Simulation summary

According to r2SCAN molecular dynamics, the recoil ejection of N from the surface of N-modified Cu(110) (8.4 N nm⁻² added to the bare surface) (outward normal impulse on an outermost nitrogen atom bound to the surface via 4 copper neighbors, recoil energy 6.308 eV, one trajectory in a 0.72 nm² simulation cell at 0 K) has a kinetic energy of the nitrogen atom's motion normal to the surface at 5.92 fs into the trajectory of 5.33 eV, a kinetic energy of the nitrogen atom's motion normal to the surface at 12.81 fs into the trajectory of 3.36 eV, a kinetic energy of the nitrogen atom's motion normal to the surface at 20.25 fs into the trajectory of 1.81 eV, a kinetic energy of the nitrogen atom's motion normal to the surface at 32.56 fs into the trajectory of 1.06 eV, a kinetic energy of the nitrogen atom's motion normal to the surface at 47.75 fs into the trajectory of 0.77 eV and a kinetic energy of the nitrogen atom's motion normal to the surface at 64.55 fs into the trajectory of 0.63 eV.